ZnS (Cm), neutral S vacancy (site 5 of 5), 30-atom cell, Zn-rich by DFT-LDA (remark: doubtful: it includes the strain energy of another functional's geometry) -> formation enthalpy 2.89 eV
ordered In₀.₆Ga₀.₄As₀.₆Sb₀.₄ (#8), neutral vacant antimony site (next to 4 In), 30-atom cell, from the pure elements by r2SCAN meta-GGA -> formation enthalpy 1.64 eV
ordered W₀.₅Mo₀.₅N (#64), neutral vacant nitrogen site (next to 4 Mo and 2 W), 32-atom cell, from the pure elements by PET-MAD-S 1.6 (machine-learned potential) -> formation enthalpy 2.04 eV
Hf3Ti3C2N4 (Cm), neutral Hf vacancy (next to 3 C and 3 N), 36-atom cell, from the pure elements by r2SCAN meta-GGA -> formation enthalpy 4.65 eV
ordered WSSe₀.₅Te₀.₅ (#156), neutral antisite selenium on the tellurium sublattice, 24-atom cell, from the pure elements by rev-vdW-DF2 -> formation enthalpy -1.03 eV
ordered Ga₀.₅Al₀.₅P (#160), neutral antisite gallium on the aluminum sublattice, 28-atom cell, from the pure elements by rSCAN (remark: doubtful: it includes the strain energy of another functional's geometry) -> formation enthalpy 0.17 eV
ordered Ge₁.₅Si₁.₅N₄ (#174), neutral antisite silicon on the germanium sublattice, 28-atom cell, from the pure elements by PW91 (remark: doubtful: it includes the strain energy of another functional's geometry) -> formation enthalpy -2.55 eV
ordered Sc₀.₆Ga₀.₄N (#12), neutral vacant gallium site, 30-atom cell, from the pure elements by PET-OMat-S (machine-learned potential) -> formation enthalpy 4.57 eV